Crystal	Space group	Theory	K_0 [GPa]
Ba2SrSi3O9	R-3m	SevenNet-l3i5+D3(BJ) (machine-learned potential)	135